Calculated properties

Q: What does r2SCAN give for the (100) surface of SrTi2O5 (#63) (outermost layer SrTi2O5, subsurface SrTi2O5)?
A: The position of filled surface states above the valence band edge is 0.48 eV and the mean of the two principal surface stresses (tension positive) is 2.1 N/m.

Task: estimate the r2SCAN result for the (100) surface of α-Sr2GeN2 (outermost layer Ge, subsurface N).
Answer: out-of-plane displacement of outer germanium atoms (positive away from the slab centre) -0.20 Å

Q: What does HSE06 give for the (010) surface of AlVW2O8 (#13) (outermost layer 4 O, subsurface AlV, from the bulk band edges)?
A: The E_vac − E_VBM is 4.8 eV.

Task: estimate the r2SCAN with HSE06 band edges result for W_{Ga} in α-gallium mononitride (remark: further charges may be stable).
Answer: transition level ε(3+/2+) measured from the VBM 1.50 eV and transition level ε(3+/2+) measured down from the CBM 1.70 eV